Computed values

Task: estimate the HSE result for the Ag2MgSiTe4 (100) surface (space group I-42m, no. 121) (d_slab = 12.6 Å).
Answer: theoretical Eg (direct) 1.402 eV

Task: estimate the SG4 result for a neutral calcium vacancy defect (site 1 of 4) in AgAuCa4N2 (space group Pm, no. 6) (32 atoms per supercell, pure elements as reference) (remark: doubtful).
Answer: defect formation energy 4.1 eV

Q: What does HSE give for a potassium-for-rubidium substitution in RhBaRbF6 (space group F-43m, no. 216) (site fraction 1/4)?
A: The theoretical maximum bandgap in the neighbourhood of the Fermi energy is 4.639 eV and the theoretical gap between the highest occupied and lowest unoccupied levels is 4.639 eV.

Task: estimate the r²SCAN result for a neutral Ge vacancy (site 2 of 3) in ScGe2 (space group C2/c) (48-atom cell).
Answer: average outward movement of the atoms coordinating the defect site 0.013 Å and maximum atomic displacement in the host lattice 0.053 Å

Task: estimate the HSE result for AuGa (space group P63/mmc).
Answer: density of states within about 0.2 eV of the Fermi energy 0.285 states/eV per atom and mean carrier speed at the Fermi energy 12.32 10⁵ m/s

Q: What does r²SCAN give for the AgPdV2S4 (11-20) surface (space group P-3m1, no. 164) (d_slab = 6.2 Å)?
A: The work function Φ is 4.8 eV.

Task: estimate the GAM result for Mn3VTa2 (space group P63/mmc, no. 194) (remark: doubtful).
Answer: formation enthalpy -0.1 eV/atom

Task: estimate the HSE result for a cobalt-for-nickel substitution (6-fold site) in Al3AgNi2 (space group P3m1, no. 156) (site fraction 1/8).
Answer: density of states within about 0.4 eV of the Fermi energy 0.341 states/eV per atom

Q: What does r²SCAN+D3(BJ)-ATM give for Sb substituting for Ge (site 3 of 5) in Sn6Ge5Si5 (space group P3m1) (1 in 15)?
A: The substitution energy E_sub is 0.6 eV.

Q: What does r²SCAN+D3(BJ) give for a neutral tellurium vacancy defect (site 1 of 2) in Sb4Te2Se (space group C2/m, no. 12) (42 atoms per supercell, pure elements as reference)?
A: The defect formation energy is 1.8 eV.

Task: estimate the HSE result for a neutral oxygen vacancy defect (next to 4 Cd) in ZnCdO2 (space group P-4m2, no. 115) (32 atoms per supercell, pure elements as reference) (remark: doubtful: it includes the strain energy of another functional's geometry).
Answer: defect formation energy 2.3 eV

Q: What does DFT-LDA give for a neutral P vacancy (site 2 of 2) in Al3N2P (space group Cm) (36-atom cell) (remark: doubtful)?
A: The theoretical maximum bandgap in the neighbourhood of the Fermi energy is 0.220 eV.

Q: What does HISS give for a hafnium-for-titanium substitution in a sheet of TiS2I2 (site fraction 1/8)?
A: The VBM depth below vacuum is 6.8 eV.

Task: estimate the GGA-PBEsol result for the CoMoNbTi (010) surface (space group Imm2, no. 44) (d_slab = 6.4 Å).
Answer: work function Φ 4.4 eV

Q: What does HSE give for PdSr2Ba6 (space group Fm-3m, no. 225) (remark: doubtful: it includes the strain energy of another functional's geometry)?
A: The formation enthalpy is -0.2 eV/atom.

Task: estimate the r²SCAN result for the (001) surface of Ir6NiGa5 (space group Immm) (6.4 Å film) (remark: doubtful).
Answer: surface energy 1.6 J m⁻²